Simulation summary

Q: What does r²SCAN give for BaLa<sub>2</sub>Ni [R3m]?
A: The interband imaginary permittivity ε″ at 0.5 eV is 66, the interband imaginary permittivity ε″ at 0.75 eV is 53, the interband imaginary permittivity ε″ at 1 eV is 34, the interband imaginary permittivity ε″ at 1.25 eV is 25, the interband imaginary permittivity ε″ at 1.5 eV is 20 and the interband imaginary permittivity ε″ at 2 eV is 14.